Simulation summary

compound; symmetry; functional; total magnetic moment per atom [Bohr magnetons per atom]
Rh4Pt2Hg7Pb5; Cm; r2SCAN+rVV10; 0.00
Cs₂Co₂PtSe₄; No. 69; r2SCAN+rVV10; 0.00